WN [Pm3̄m], magnesium hopping between interstitial positions by r2SCAN (remark: a structure wasn't relaxed in its final electronic state) → net atomic charge of Mg from Bader analysis, lowest-energy state 1.71 e, μ(Mg) in the lowest-energy state 0 Bohr magnetons, ΔV_rel (ground state) 7.0 Å³, minimum Mg-N distance in the ground state 2.05 Å
excess Mg atom in non-crystalline Ru₄₆W₂₈N₂₆, relaxed from the largest voids, mean over sites by r2SCAN (remark: a learned potential made the glass) → QTAIM charge of Mg at the saddle point of the hop with the smallest migration barrier 1.66 e, atoms-in-molecules (AIM) volume of Mg at the saddle of the easiest diffusion jump 5.0 Å³, on-site magnetic moment of magnesium at the saddle point of the lowest-activation-energy hop 0 Bohr magnetons, nearest-neighbour distance of Mg at the saddle point of the lowest-barrier hop 2.00 Å